First-principles data

Crystal; Case; Functional; Remark; Thermochemical threshold at 0 K [eV]
the gas-phase dissociative ionization e⁻ + Ru(PhEt)(chd) → Ru(chd)⁺ + PhEt + 2 e⁻; PhEt: ethylbenzene, chd: 1,3-cyclohexadiene; ωB97M-V//ωB97X-D3(BJ); not checked against measurements; 9.22
gas-phase ion-pair formation e⁻ + Ta(OMe)2 → Ta(OMe)⁺ + OCH3⁻ + e⁻; -; PBE0-D3(BJ)//ωB97X-D3(BJ); "not checked against measurements; a ground state's spin is unsure"; 10.22
the gas-phase ion-pair formation e⁻ + Co(CO) → Co⁻ + CO⁺ + e⁻; -; ωB97M-V//ωB97X-D3(BJ); "not checked against measurements; spin-contaminated"; 14.21
gas-phase dissociative electron attachment e⁻ + BMe2Et → BMeEt⁻ + CH3; -; r2SCAN-D4//ωB97X-D3(BJ); not checked against measurements; 4.11
gas-phase dissociative electron attachment e⁻ + HtBu-amd → (CH3)2CNC(CH3)NHC(CH3)3 + CH3⁻; parent molecule: N,N'-di-tert-butylacetamidine; B2GP-PLYP-D3(BJ)//ωB97X-D3(BJ); not checked against measurements; 3.15
ReO(NH2)⁻ + O dissociation channel of electron attachment to an isolated ReO2(NH2) molecule; -; ωB97M-V//ωB97X-D3(BJ); "not checked against measurements; a ground state's spin is unsure"; 5.65
gas-phase dissociative electron attachment e⁻ + nPrOH → CH3CH2CH2O + H⁻; parent molecule: 1-propanol; PBE0-D3(BJ)//ωB97X-D3(BJ); not checked against measurements; 3.59
the gas-phase dissociative electron attachment e⁻ + W(NtBu)2(NMe2) → W(NtBu)2⁻ + NMe2; -; B2GP-PLYP-D3(BJ)//ωB97X-D3(BJ); not checked against measurements; 2.88
the gas-phase dissociative electron attachment e⁻ + AlMe3(AsH3) → AlMe2(AsH3) + CH3⁻; -; B2GP-PLYP-D3(BJ)//ωB97X-D3(BJ); not checked against measurements; 3.56
gas-phase dissociative ionization e⁻ + SiMe2(NCO) → SiMe(NCO) + CH3⁺ + 2 e⁻; -; PBE0-D3(BJ)//ωB97X-D3(BJ); not checked against measurements; 12.55
electron-induced dipolar dissociation of gaseous C2F5I into F⁻ and CF2ICF2⁺; parent molecule: pentafluoroiodoethane; r2SCAN-D4//ωB97X-D3(BJ); not checked against measurements; 10.21
gas-phase dissociative electron attachment e⁻ + AlH2(NMe2) → AlH(NMe2)⁻ + H; -; ωB97M-V//ωB97X-D3(BJ); not checked against measurements; 2.59